Computed values

r²SCAN molecular dynamics predicts that the B knock-on in BN (h-BN structure, bonded to 3 N, 192-atom cell, 0 K, r2SCAN+rVV10 lattice parameters, PKA direction [0.82 0.18 -1 0.92] in four-index notation, 69° off-bond, 0.7 Å impact parameter on the B atom 4.3 Å ahead, individual trajectory, recoil energy 35.7 eV) has a primary knock-on atom (PKA) kinetic energy Ek at a simulation time of 256.26 fs of 0.06 eV.

r²SCAN molecular dynamics predicts that the O knock-on in InGaZnO₄ (layered Ga/Zn-ordered phase, axes b < a < c, first shell 3 In and 1 Zn, N = 182, 0 K, initial velocity ~3° off [1̄00], 30° from the nearest neighbour bond, In atom 1.9 Å along the track at 1.1 Å impact parameter, one trajectory, recoil energy 17.2 eV) (remark: may be off, as a trajectory didn't conserve energy well) has a primary knock-on atom (PKA) kinetic energy Ek at a simulation time of 28.41 fs of 1.80 eV, a primary knock-on atom (PKA) kinetic energy Ek at a simulation time of 42.45 fs of 0.25 eV and a primary knock-on atom (PKA) kinetic energy Ek at a simulation time of 62.72 fs of 0.29 eV.

r²SCAN molecular dynamics predicts that the S knock-on in MoS₂ (2H phase, CN = 3 (Mo), 150-atom supercell, T = 0 K, r2SCAN+rVV10 lattice parameters, v₀ ∥ [0.7 0.3 -1 0.48], 31° from a bond axis, miss distance 0.8 Å to the S atom 4.4 Å ahead, single MD trajectory, 51.4 eV PKA) has a primary knock-on atom (PKA) kinetic energy Ek at a simulation time of 442.21 fs of 0.05 eV, a primary knock-on atom (PKA) kinetic energy Ek at a simulation time of 665.53 fs of 0.09 eV and a primary knock-on atom (PKA) kinetic energy Ek at a simulation time of 992.02 fs of 0.04 eV.

r²SCAN molecular dynamics predicts that the Al knock-on in AlSb in F4̄3m (E_PKA = 24.8 eV, single run, coordination 4 Sb, 144-atom box, 0 K, recoil angle ≈3° to [1̄1̄1̄] and 68° to a PKA-to-neighbor bond vector, impact parameter b = 2.3 Å for Sb 4.6 Å ahead) has a primary knock-on atom (PKA) kinetic energy Ek at a simulation time of 406.33 fs of 0.01 eV, a primary knock-on atom (PKA) kinetic energy Ek at a simulation time of 606.57 fs of 0.25 eV, a primary knock-on atom (PKA) kinetic energy Ek at a simulation time of 912.96 fs of 0.18 eV and a primary knock-on atom (PKA) kinetic energy Ek at a simulation time of 1365.85 fs of 0.08 eV.